Calculated properties

zinc-blende GaP (F-43m, No. 216), F_P defect, charge +2, F relaxed off the site, no free-carrier scattering, 1e20 defects/cm³, 300 K, relaxation-time approximation; HSE06 (partly with r2SCAN force constants) + T-matrix and Boltzmann transport (remark: the same calculation in r2SCAN missed its lab check on dopants that give free carriers; the defect's scattering is probably a little low); upper cutoff frequency for 50% of the cumulative phonon thermal conductivity: 1.2 THz; mean free path below which phonons carry 50% of the heat: 530 nm
gaseous GaCl(NMe2)⁻, singlet, anion of: chloro(dimethylamido)gallium; ωB97X-D3(BJ); gallium–chlorine distance: 2.410 Å; gallium–nitrogen distance: 1.935 Å; Cl–Ga–N angle: 97 degrees
gas-phase dissociative ionization e⁻ + Ti(NEtMe)2 → Ti(NEtMe)⁺ (rearranged) + NEtMe + 2 e⁻; r2SCAN-D4//ωB97X-D3(BJ) (remark: not checked against measurements); thermochemical onset at 0 K: 9.17 eV
extra Ru atom in porous organosilicate dielectric (SiCOH) with 2 CH3 : 3 Si, charge 0, mean over cells; r2SCAN+rVV10 on r2SCAN geometries (remark: not checked against measurements; the glass is a bond-switching model; charge or spin leaves the guest in some cells; an electronic state is unsure; a lower path may be missing; a saddle is unconfirmed); diffusion barrier for 10 Å of travel starting at the global-minimum site: 3.79 eV
ligand-exchange intermediate for NbI5(g) + AlCl3(g) → NbClI4(g) + AlCl2I(g), singlet, with both the old and the new bonds; r2SCAN-D4//ωB97X-D3(BJ) (remark: not checked against measurements); ΔH_298 with respect to the isolated reactants: -77.2 kJ mol⁻¹
bare Mo(110) vs. amorphous Si3N4, NH2 and NH densities 4.3 and 4.3 nm⁻², initial uptake of MoO2Br2 after the inhibitor acetylacetone (enol) (100 Pa; a full layer wherever it stays), precursor at 10 Pa; transition-state theory on r2SCAN+rVV10 (no better than guessing on published processes) (remark: this method missed its lab check on sticking probabilities; first steps on ideal surfaces, not a film's selectivity; one patch of a glass that a learned potential made; the limits are for a further step that takes 1 s or no time; the slab has a lower form; this approach missed its lab check on selectivity; uptake on Mo(110) is rough); lower limit of log10 of the uptake-rate ratio Mo(110)/Si3N4 at 400 °C: -5.8; lower limit of log10 of the uptake-rate ratio Mo(110)/Si3N4 at 550 °C: 4.9; upper bound of log_10(r_Mo(110)/r_Si3N4), r = uptake rate, at 400 °C: -3.0; upper bound of log_10(r_Mo(110)/r_Si3N4), r = uptake rate, at 550 °C: 9.6
fluorinated wurtzite ZnO(10-10), with 11.9 F per nm², surface Zn atom (bonded to 2 O and 2 F; 1.2 Å below the surface's top heavy atom; one of 4 alike); PBEsol ΔSCF on r2SCAN+rVV10 geometries (remark: its lab check passed, but had no case like this; the surface is metastable, as it has a lower form); Zn 2p3/2 relative binding energy (substrate line set to zero): 0.26 eV
wurtzite AlN with La on 8.33% of the cation sites, with the dopants filling whole columns along c, stress-free, Al44La4N48 cell; r2SCAN+rVV10; effective number of nearest neighbors of Al: 4.0; average bond distance of Al to its bonded neighbors: 1.901 Å; effective number of nearest neighbors of La: 4.6; average bond distance of La to its bonded neighbors: 2.375 Å; effective number of nearest neighbors of N: 3.7; average bond distance of N to its bonded neighbors: 1.903 Å
N_Se–V_Se complex with both defects in the same Se plane of free-standing monolayer 2H-MoSe2; hybrid DFT (HSE06) (remark: not checked against measurements); ΔH_f(q = 0) vs N2 gas and solid Se: 4.65 eV
wurtzite GaN, Gd_Ga defect, neutral; HSE06 (partly with r2SCAN force constants) + T-matrix (remark: not checked against measurements; from a small supercell, whose images affect the defect strongly); resonance frequency for phonon scattering: 2.6 THz
Al(ads) on Ni2Al3(10-11) with Al termination, 1.21 nm² cell; r2SCAN+rVV10//rev-vdW-DF2 (remark: not checked against measurements); adlayer formation energy per adsorbate at 0.8/nm², with bulk Al as the reference state: 0.00 eV; adlayer formation energy per adsorbate at 2.5/nm², with bulk Al as the reference state: -0.12 eV; adlayer formation energy per adsorbate at 4.1/nm², with bulk Al as the reference state: -0.08 eV
aqueous-phase ligand exchange [Zn(HO2)(H2O)5]⁺ + HO2⁻ → [Zn(HO2)2(H2O)3] + 2 H2O, ligand, in any protonation state: peroxide; ωB97M-V/SMD//B3LYP-D4 with 12 explicit outer waters (remark: this method missed its lab check; the method's mean absolute error on like measurements is 1.8 log units); decadic logarithm of the complexation constant at 25 °C: 2.0; standard reaction free energy ΔG° at 25 °C: -11.3 kJ mol⁻¹
the reaction CH3C(CH2)OH* → CH3C(CH)OH* + H* on Ir(111); optB88-vdW//rev-vdW-DF2 (remark: not checked against measurements); ΔE_r (each adsorbed species calculated separately): 0.04 eV
CH3C(O)CHO on Cu(111); detailed balance with unit sticking on rev-vdW-DF2 (remark: this method missed its lab check on binding energies); desorption rate constant at 200 °C, log10(k/s⁻¹): 7.2; desorption rate constant at 300 °C, log10(k/s⁻¹): 9.2; desorption rate constant at 400 °C, log10(k/s⁻¹): 10.5
alpha-Al2O3, V_Al defect, charge 0, spin 3/2, about C3 symmetry, nucleus: Al with 6 O at 1.76 to 2.08 Å, 1.94 Å from the atom with the most spin, mean of 3 alike; PBEsol on HSE06 geometries (remark: the ground state is unsure); quadrupole coupling constant C_Q(²⁷Al): -4.51 MHz; spin density integrated over the atom's Voronoi cell: -0.005 electrons
O vacancy near the amorphous HfO2/amorphous In2O3 interface, 0.3 Å into the amorphous In2O3 from interface 2, at a site bonded to 2 Hf + 2 In; HISS (remark: one site in one model; shallow levels aren't counted; the defect moves or rebonds away from this site; a lower structure may be missing); q for E_VBM ≤ E_F ≤ E_CBM in a-In2O3: 2 e
TaN (P-6m2, No. 187), C at a vacancy trap on the Ta sublattice, C next to 1 N, host N displaced off the lattice sites, including the vacancy's formation, C taken from CH4 with release of H2, removed Ta referred to the pure element; RPBE on rescaled r2SCAN geometries (remark: not checked against measurements); E_sol (no ZPE): 7.28 eV; zero-point-corrected dissolution energy (zero-point term from r²SCAN): 6.76 eV
Ru(0001)-p(2×2)-O (θ = 1/4, hcp sites), Cl atom (bonded to 3 Ru of the surface) of the adsorbed product of the step HfCl4 → HfCl3* + Cl*, coverage 0.99 per nm²; r2SCAN ΔSCF on r2SCAN+rVV10 geometries (remark: its lab check passed, but had no case like this; the product may have lower forms); BE(Cl 2p3/2) relative to the Fermi edge with single-line experimental calibration: 198.47 eV
the gas-phase reaction Sc(MeCp)3 → Sc(cyclo[C(CH2)CHCHCHCH])(MeCp) + cyclo[C(CH3)CHCH2CHCH]; ωB97M(2)//PBE0-D3(BJ) (remark: the same calculation in ωB97M-V missed its lab check on main-group barriers; the saddle lies below the separated products; a bond opens before this saddle, over an unknown barrier); one-step enthalpy of activation, 298 K: 183.3 kJ mol⁻¹
a-InGaZnO (In:Ga:Zn = 2:1:1), In atom (with a share of the trapped electrons; neighbours O at 2.13, 2.24, 2.27 and 2.35 Å; nearest metal Zn at 2.73 Å; 3.96 Å from the defect) at interstitial H (charge -1; as a hydroxyl; nearest metals Ga at 2.4 Å, In at 2.7 Å, In at 2.9 Å, Zn at 2.9 Å and In at 3.1 Å); LAK ΔSCF on r2SCAN geometries (remark: not checked against measurements; a learned potential made the glass; the structure isn't a minimum in HSE06; it may ionize in a larger cell; metals trap two of the electrons, and in HSE06 such forms are almost never as stable as charge +1; includes a lasting rearrangement of the glass; without the cell's charged background, about 0.2 eV higher per unit of positive charge); In 3d BE shift vs. mean In BE of the defect-free film: -0.58 eV
reaction MoO2Br2* + Si* → MoO2Br* + SiBr* on Si-terminated tetragonal MoSi2(112) precovered with 12.1 O per nm², 1.24 nm² cell; optB88-vdW//rev-vdW-DF2 (remark: this method puts whole depositions too far uphill; the surface itself rearranges; the layer rearranges into a higher form than its reference, and a lower one may exist; it may split as it lands; the layer has a lower arrangement that the search missed; may include a further rebuilding of the surface); ΔE_r (each adsorbed species calculated separately): -0.43 eV
wurtzite AlN (P63mc), interstitial H next to interstitial N, in its lowest form at each charge; DD-r2SCAN (remark: not checked against measurements); charge-state transition level (0/−2) referenced to the VBM: 4.90 eV; rate of change with pressure of E_T − E_V for the (0/-2) level: 4 meV/GPa; rate of change with pressure of E_C − E_T for the (0/-2) level: 40 meV/GPa
aqueous cleavage of the B-N bond of B(NH2)(OH)-NHB(NH2)2 (a cluster model of boron nitride) by HF with H3O⁺, 3 further explicit waters, etchant at 1 mol/L, its parts already together, associative path; PBE0-D3(BJ)/SMD//B3LYP-D4 (remark: this method missed its lab check); free energy of the pre-reaction complex with respect to the isolated reactants at 25 °C: -24.3 kJ mol⁻¹; ΔG_TS1 relative to the sum of the isolated reactants (B–F bond making, T = 25 °C): -11.5 kJ mol⁻¹; ΔG for forming the first intermediate, an adduct, from the separate reactants at 25 °C: -69.5 kJ mol⁻¹; relative Gibbs energy of TS2 (3 H transfers, 25 °C, separated reactants = 0): -29.8 kJ mol⁻¹; relative free energy at 25 °C of the adduct formed as the second intermediate, with the sum of the isolated reactants set to zero: -82.3 kJ mol⁻¹; ΔG_PC relative to isolated reactants (T = 25 °C): -100.5 kJ mol⁻¹
BaIrP (P2_13, No. 198), r2SCAN structure; HSE06 + Boltzmann transport with a constant relaxation time (remark: the same calculation in r2SCAN missed its lab check on Hall coefficients for a constant mean free path); ordinary Hall coefficient for ω_cτ ≪ 1 at 295 K (R_H < 0 for electrons): 7.70 ×10⁻¹⁰ m³/C